Simulation summary

## amorphous Ga₂O₃, O atom (bonded to 3 Ga at 1.84 to 2.20 Å), defect-free, quenched sample 5
r2SCAN with semicore states results
remark: such values missed their lab check; a learned potential made the glass
nuclear quadrupole coupling constant C_Q of ¹⁷O: 4.66 MHz

## a-GaZnO (Ga:Zn = 1:1), O atom (bonded to 1 Ga and 2 Zn; 2.50 Å from the defect) at interstitial H (charge +1; as a hydroxyl; nearest metals Ga at 2.4 Å, Zn at 2.6 Å, Ga at 3.2 Å, Zn at 3.4 Å and Zn at 3.6 Å)
HSE06 on r2SCAN geometries results
remark: such values missed their lab check; a learned potential made the glass; includes a lasting rearrangement of the glass
nuclear quadrupole coupling constant C_Q of ¹⁷O: 4.07 MHz

## a-InZnO (In:Zn = 2:1), O atom (bonded to 3 In and 1 Zn at 1.98 to 2.52 Å), defect-free, quenched sample 8
r2SCAN with semicore states results
remark: such values missed their lab check; a learned potential made the glass
nuclear quadrupole coupling constant C_Q of ¹⁷O: -2.94 MHz

## underdense amorphous InGaZnO₄ of density 5.24 g/cm³, O atom (neighbours Ga at 1.82 Å (which has 4 O), In at 2.16 Å (5 O), In at 2.19 Å (6 O); 3.47 Å from the defect) at an O vacancy with one H 2.3 Å away (charge +1; as H on metal; the missing O was bonded to 1 In, 1 Ga and 1 Zn; the metals nearest to the vacant site are In at 2.1 Å, Zn at 2.4 Å, Ga at 3.3 Å, In at 3.5 Å and Zn at 3.7 Å)
HSE06 on r2SCAN geometries results
remark: such values missed their lab check; a learned potential made the glass; includes a lasting rearrangement of the glass; the sign means little, as η is near 1
nuclear quadrupole coupling constant C_Q of ¹⁷O: 4.53 MHz
electric-field-gradient (EFG) asymmetry η: 0.98

## a-InGaZnO (In:Ga:Zn = 2:1:3), O atom (bonded to 2 In and 1 Zn; 3.78 Å from the defect) at interstitial H (charge -1; as a hydroxyl; nearest metals Zn at 2.5 Å, Zn at 2.5 Å, In at 2.7 Å, Ga at 2.7 Å and Zn at 3.2 Å)
r2SCAN results
remark: such values missed their lab check; a learned potential made the glass; it may ionize in a larger cell; metals trap two of the electrons, and in HSE06 such forms are almost never as stable as charge +1
nuclear quadrupole coupling constant C_Q of ¹⁷O: 5.03 MHz
electric-field-gradient (EFG) asymmetry η: 0.29

## a-GaZnO (Ga:Zn = 5:1), O atom (bonded to 3 Ga at 1.91 to 2.07 Å), defect-free, quenched sample 6
LAK on r2SCAN geometries results
remark: such values missed their lab check; a learned potential made the glass
nuclear quadrupole coupling constant C_Q of ¹⁷O: 4.44 MHz

## a-InGaZnO (In:Ga:Zn = 4:1:1), O atom (bonded to 1 In, 1 Ga and 2 Zn; 2.53 Å from the defect) at interstitial H (charge -1; as H on metal; nearest metals Ga at 1.6 Å, Zn at 1.8 Å, In at 2.5 Å, Zn at 2.7 Å and Ga at 3.1 Å)
HSE06 on r2SCAN geometries results
remark: such values missed their lab check; a learned potential made the glass; usually not the lowest form at this charge; includes a lasting rearrangement of the glass
nuclear quadrupole coupling constant C_Q of ¹⁷O: -3.71 MHz

## a-GaZnO (Ga:Zn = 1:5), O atom (bonded to 1 Ga and 3 Zn; 3.58 Å from the defect) at an O vacancy (charge +2; the missing O was bonded to 1 Ga and 3 Zn; nearest metals Zn at 2.0 Å, Zn at 2.4 Å, Zn at 2.6 Å, Ga at 2.6 Å and Zn at 3.0 Å)
HSE06 on r2SCAN geometries results
remark: such values missed their lab check; a learned potential made the glass
nuclear quadrupole coupling constant C_Q of ¹⁷O: 3.89 MHz